formula, space group, case, functional, energy of formation for net charge +1 with the electron chemical potential at the VBM [eV], energy of formation for net charge 0 with the electron chemical potential at the VBM [eV]
Cu2CdSiTeSe3, Cm, "Mg on Cu's site, in the growth that favours it most", r2SCAN with HSE06 band edges, 0.11, 1.47